Computed values

HSE06 on r²SCAN geometries run on amorphous InGaZnO4 of low density (5.53 g/cm³), O atom (bonded to 2 Ga and 2 Zn at 1.90 to 2.18 Å), defect-free, quenched sample 2 (remark: such values missed their lab check; a learned potential made the glass) finished: ¹⁷O quadrupole coupling constant (C_Q) = -3.46 MHz
LAK on r²SCAN geometries run on Ga-Zn-O in the amorphous phase (Ga:Zn at. ratio 2:1), O atom (bonded to 2 Ga and 1 Zn; 3.03 Å from the defect) at interstitial H (charge -1; as H on metal; nearest metals Zn at 1.7 Å, Zn at 1.8 Å, Zn at 1.9 Å, Ga at 3.1 Å and Ga at 3.5 Å) (remark: such values missed their lab check; a learned potential made the glass; usually not the lowest form at this charge; includes a lasting rearrangement of the glass) finished: ¹⁷O quadrupole coupling constant (C_Q) = 5.67 MHz